Formula; Case; Method; Remark; Result
elementary step SiH2OC(CH3)(CHC(CH3)(O))(ads) → acac(ads) + SiH2(ads) on the Co(0001) surface; acac: acetylacetonate; harmonic transition-state theory on optB88-vdW//rev-vdW-DF2; "the same calculation in rev-vdW-DF2 missed its lab check on barriers; the saddle has no imaginary mode on a rigid slab; the barrier may be far too high, as the path may not begin at the reactant's lowest pose"; "log10(kf/s⁻¹) at 200 °C 4.7; log10(kf/s⁻¹) at 300 °C 6.1; log10(kf/s⁻¹) at 400 °C 7.1; log10(k_rev/s⁻¹) at 300 °C, per site at unit coverages 8.3"
reaction Ni(Me-amd)* + H* → Ni* + HMe-amd* on Al/Ni-terminated NiAl(110); HMe-amd: N,N'-dimethylacetamidine, Me-amd: N,N'-dimethylacetamidinate; harmonic transition-state theory on optB88-vdW//rev-vdW-DF2; "the same calculation in rev-vdW-DF2 missed its lab check on barriers; the saddle is only one stage's, and another may be higher; DFT didn't follow the whole path"; "log10 k_fwd (s⁻¹ per site, unit coverages) at 200 °C 1.4; log10 k_fwd (s⁻¹ per site, unit coverages) at 300 °C 3.5; log10 k_fwd (s⁻¹ per site, unit coverages) at 400 °C 4.9; log10(k_rev/s⁻¹) at 300 °C, per site at unit coverages 11.4"
reaction Ir(acac)(CO)2* + O* → Ir(CH3C(O)CC(CH3)O)(CO)2* + OH* on Ir(111); acac: acetylacetonate; harmonic transition-state theory on r²SCAN+rVV10//rev-vdW-DF2; the same calculation in rev-vdW-DF2 missed its lab check on barriers; "log10 k_fwd (s⁻¹ per site, unit coverages) at 200 °C -3.2; log10 k_fwd (s⁻¹ per site, unit coverages) at 300 °C -0.6; log10 k_fwd (s⁻¹ per site, unit coverages) at 400 °C 1.3; log10(k_rev/s⁻¹) at 300 °C, per site at unit coverages -0.2"
reaction cyclo[C(CH3)(NCH3)N(CH3)Si]* → SiN(C(CH3)(NCH3))(CH3)* on Ru(10-11); -; harmonic transition-state theory on optB88-vdW//rev-vdW-DF2; "the same calculation in rev-vdW-DF2 missed its lab check on barriers; a pose with a barely broken bond is lower; DFT didn't follow the whole path"; "log10(kf/s⁻¹) at 200 °C 6.5; log10(kf/s⁻¹) at 300 °C 7.6; log10(kf/s⁻¹) at 400 °C 8.3"
reaction COH* → OH* + C* on N-terminated ε-TaN(10-11); -; harmonic transition-state theory on optB88-vdW//rev-vdW-DF2; the same calculation in rev-vdW-DF2 missed its lab check on barriers; "log10(kf/s⁻¹) at 200 °C 6.1; log10(kf/s⁻¹) at 300 °C 7.3; log10(kf/s⁻¹) at 400 °C 8.1; log10(k_rev/s⁻¹) at 300 °C, per site at unit coverages -4.8"
surface step SiHF3(ads) → SiHF2(ads) + F(ads) on CsCl-structured RuSi(110) with mixed Ru/Si termination; -; harmonic transition-state theory on rev-vdW-DF2; "this method missed its lab check on barriers; a pose with a barely broken bond is lower; the barrier may be too low, as DFT didn't follow the whole path; it probably has a faster way to split; DFT didn't follow the whole path"; "log10(kf/s⁻¹) at 200 °C 1.6; log10(kf/s⁻¹) at 300 °C 3.3; log10(kf/s⁻¹) at 400 °C 4.5"
elementary step Rh(C2H5)(CO)2* + H* → Rh(CO)2* + C2H6* on Rh(111); -; harmonic transition-state theory on r²SCAN+rVV10//rev-vdW-DF2; "the same calculation in rev-vdW-DF2 missed its lab check on barriers; the slab's lower magnetic state isn't used"; "log10 k_fwd (s⁻¹ per site, unit coverages) at 200 °C -0.1; log10 k_fwd (s⁻¹ per site, unit coverages) at 300 °C 2.5; log10 k_fwd (s⁻¹ per site, unit coverages) at 400 °C 4.4; log10(k_rev/s⁻¹) at 300 °C, per site at unit coverages 3.5"
SiHN(CH3)2(a) → N(CH3)2(a) + SiH(a) at the Si-terminated Mo5Si3(110) surface; -; harmonic transition-state theory on r²SCAN+rVV10//rev-vdW-DF2; the same calculation in rev-vdW-DF2 missed its lab check on barriers; "log10(kf/s⁻¹) at 200 °C 0.9; log10(kf/s⁻¹) at 300 °C 2.8; log10(kf/s⁻¹) at 400 °C 4.2; log10(k_rev/s⁻¹) at 300 °C, per site at unit coverages 1.2"